DFT results

Formula, Case, Theory, Remark, Result
amorphous SiO2 with 4.1 OH per nm², "reaction O-H* + Al(iBu)3 → O-Al(iBu)2* + isobutane (Al(iBu)3 = triisobutylaluminium) at a full inhibitor layer of (dimethylamino)trimethylsilane (bound by SiMe3(NMe2) + H* → SiC3H9* + C2H7N; 2.8 per nm²), less one molecule per cell,, 1.45 nm² cell, gas at 10 Pa", transition-state theory on r2SCAN+rVV10, not checked against measurements; one patch of a glass that a learned potential made; the slab has a lower form; with estimated vibrations, "log10(r_net / s⁻¹) per site at 150 °C, competing reactions neglected 0.9; log10(r_net / s⁻¹) per site at 250 °C, competing reactions neglected 0.0; log10(r_net / s⁻¹) per site at 350 °C, competing reactions neglected -0.6"
clean TiN (100) facet, "reaction C4H3S* + H2 → thiophene + H* at a full inhibitor layer of thiophene (bound by thiophene → C4H3S* + ½ H2; 3.9 per nm²), 1.78 nm² supercell, gas pressure 10 Pa", transition-state theory on rev-vdW-DF2//r2SCAN+rVV10, r2SCAN+rVV10 missed its lab check on layers' densities and losses; other bonds change too, "log10(r_net / s⁻¹) per site at 150 °C, competing reactions neglected -3.2; log10(r_net / s⁻¹) per site at 250 °C, competing reactions neglected -2.2; log10(r_net / s⁻¹) per site at 350 °C, competing reactions neglected -1.5; log10(r_net / s⁻¹) per site at 450 °C, competing reactions neglected -1.0"
bare Pt(111) surface, "reaction [C4H7O]* + MoCl5 → Cl* + [C4H7O]MoCl4* at a full inhibitor layer of butanal (bound by butanal → C4H7O* + ½ H2; 5.4 per nm²), 1.67 nm² supercell, gas pressure 10 Pa", transition-state theory on optB88-vdW//r2SCAN+rVV10, "not checked against measurements; an unconfirmed saddle; the adsorbed precursor is ionized, so this holds only at about one per cell; the product can fall back, so it assumes a further step that takes 1 s; the reference layer relaxed to a lower form; with estimated vibrations", "log10(r_net / s⁻¹) per site at 250 °C, competing reactions neglected -24.0; log10(r_net / s⁻¹) per site at 400 °C, competing reactions neglected -21.7; log10(r_net / s⁻¹) per site at 550 °C, competing reactions neglected -20.2"
"Si0.5Ge0.5(100)-p(2×2) (bare surface, buckled dimers)", "reaction SiCl4 → SiCl3* + Cl*, 1.22 nm² supercell, gas pressure 10 Pa", transition-state theory on rev-vdW-DF2//r2SCAN+rVV10, this method missed its lab check on sticking probabilities; a lower path may exist; one random arrangement of the alloy; the product may have a lower form; the saddle covers only part of the step, "log10(r_net / s⁻¹) per site at 250 °C, competing reactions neglected -0.1; log10(r_net / s⁻¹) per site at 350 °C, competing reactions neglected 0.0; log10(r_net / s⁻¹) per site at 450 °C, competing reactions neglected -0.4"
amorphous Al2O3 with 7.2 OH per 100 Å² of surface, "reaction O-H* + MoCl5 → O-MoCl4* + HCl at a full inhibitor layer of FC6H4NH2 (bound by FC6H4NH2 + OH* → C6H5NF* + H2O; 3.6 per nm²), less one molecule per cell,, 1.11 nm² supercell, gas pressure 10 Pa", transition-state theory on rev-vdW-DF2//r2SCAN+rVV10, not checked against measurements; one patch of a glass that a learned potential made; other bonds change too; the slab has a lower form; with estimated vibrations, "log10(r_net / s⁻¹) per site at 250 °C, competing reactions neglected 1.6; log10(r_net / s⁻¹) per site at 400 °C, competing reactions neglected 1.0; log10(r_net / s⁻¹) per site at 550 °C, competing reactions neglected 0.7"
amorphous HfO2 with 6.7 OH per 100 Å² of surface, "reaction O-[C3H9Si]* + ZrCl4 → O-ZrCl3* + [C3H9Si]Cl at a full inhibitor layer of (dimethylamino)trimethylsilane (bound by SiMe3(NMe2) + H* → SiC3H9* + C2H7N; 2.5 per nm²), 1.19 nm² supercell, gas pressure 10 Pa", transition-state theory on HSE06-D3(BJ)//r2SCAN+rVV10, not checked against measurements; one patch of a glass that a learned potential made; with estimated vibrations, "log10(r_net / s⁻¹) per site at 150 °C, competing reactions neglected -2.7; log10(r_net / s⁻¹) per site at 250 °C, competing reactions neglected -0.4; log10(r_net / s⁻¹) per site at 350 °C, competing reactions neglected -0.5"
bare Cu(111) surface, "reaction [C4H9O3P]H* + HfI4 → [C4H9O3P]HfI3* + HI at a full inhibitor layer of butylphosphonic acid (bound by BuPO3H2 → PC4H10O3* + ½ H2; 5.4 per nm²), 1.48 nm² supercell, gas pressure 10 Pa", transition-state theory on rev-vdW-DF2//r2SCAN+rVV10, "not checked against measurements; from a constrained structure, not a true saddle; the final products' energy is unknown; with estimated vibrations", "log10(r_net / s⁻¹) per site at 150 °C, competing reactions neglected -44.3; log10(r_net / s⁻¹) per site at 250 °C, competing reactions neglected -36.1; log10(r_net / s⁻¹) per site at 350 °C, competing reactions neglected -30.5"
amorphous Si3N4 with 4.3 NH2 and 4.3 NH per nm², "reaction [C6H5O]* + Hf(NMe2)4 → NMe2* + [C6H5O]Hf(NMe2)3 (Hf(NMe2)4 = tetrakis(dimethylamido)hafnium) at a full inhibitor layer of phenol (bound by phenol → C6H5O* + H*; 1.7 per nm²), less one molecule per cell,, 1.16 nm² cell, gas at 10 Pa", transition-state theory on rev-vdW-DF2//r2SCAN+rVV10, "not checked against measurements; from a constrained structure, not a true saddle; its edge-sharing tetrahedra may be unusually reactive; one patch of a glass that a learned potential made; the slab has a lower form; with estimated vibrations", "log10(r_net / s⁻¹) per site at 150 °C, competing reactions neglected -10.6; log10(r_net / s⁻¹) per site at 250 °C, competing reactions neglected -9.7; log10(r_net / s⁻¹) per site at 350 °C, competing reactions neglected -9.1"
"OH-terminated disordered RuO2 layer on Ru(0001) at 3.8 OH/nm², modelling native ruthenium oxide", "reaction hexyne → C6H10* (in which its C bonds to the surface's O; hexyne = 3-hexyne), 1.57 nm² supercell, gas pressure 10 Pa", transition-state theory on rev-vdW-DF2//r2SCAN+rVV10, this method missed its lab check on sticking probabilities; its electronic state is in doubt; one patch of a glass that a learned potential made; with estimated vibrations, "log10(r_net / s⁻¹) per site at 150 °C, competing reactions neglected 0.8; log10(r_net / s⁻¹) per site at 250 °C, competing reactions neglected 0.5; log10(r_net / s⁻¹) per site at 350 °C, competing reactions neglected 0.3; log10(r_net / s⁻¹) per site at 450 °C, competing reactions neglected 0.2"
H-passivated Ge(100)-2×1 with each dimer atom bonded to one H, "reaction Ge-H* + HfCl4 → Ge-HfCl3* + HCl, 1.28 nm² supercell, gas pressure 10 Pa", transition-state theory on ωB97M-V//r2SCAN+rVV10, r2SCAN+rVV10 missed its lab check on sticking probabilities; with estimated vibrations, "log10(r_net / s⁻¹) per site at 150 °C, competing reactions neglected -12.3; log10(r_net / s⁻¹) per site at 250 °C, competing reactions neglected -9.8; log10(r_net / s⁻¹) per site at 350 °C, competing reactions neglected -8.1; log10(r_net / s⁻¹) per site at 450 °C, competing reactions neglected -6.9"
"Co(0001), with a full layer of H in fcc hollows", "reaction MoO2Cl2 → MoOCl2* + O*, 0.84 nm² cell, gas at 10 Pa", transition-state theory on optB88-vdW//r2SCAN+rVV10, "r2SCAN+rVV10 missed its lab check on sticking probabilities; another reaction may be faster; from a constrained structure, not a true saddle; its electronic state is in doubt; the product can fall back, so it assumes a further step that takes 1 s; with estimated vibrations", "log10(r_net / s⁻¹) per site at 150 °C, competing reactions neglected -38.5; log10(r_net / s⁻¹) per site at 250 °C, competing reactions neglected -33.6; log10(r_net / s⁻¹) per site at 350 °C, competing reactions neglected -30.1; log10(r_net / s⁻¹) per site at 450 °C, competing reactions neglected -27.6"
"AlN(0001), with NH2 on three in four of the top Al atoms and NH3 on the rest, carrying the product of Mo(PhEt)2 → Mo(PhEt)* + PhEt", "reaction Mo(PhEt)* + H2 → Mo(H2)* + PhEt (with the co-reactant's H-H bond parted), 1.00 nm² supercell, gas pressure 10 Pa", transition-state theory on optB88-vdW//r2SCAN+rVV10, "not checked against measurements; a lower path may exist; from a constrained structure, not a true saddle; its electronic state is in doubt; the polar slab has an unscreened field; the precursor's own reaction is doubtful; with estimated vibrations", "log10(r_net / s⁻¹) per site at 150 °C, competing reactions neglected -15.4; log10(r_net / s⁻¹) per site at 250 °C, competing reactions neglected -10.6; log10(r_net / s⁻¹) per site at 350 °C, competing reactions neglected -7.4; log10(r_net / s⁻¹) per site at 450 °C, competing reactions neglected -5.1"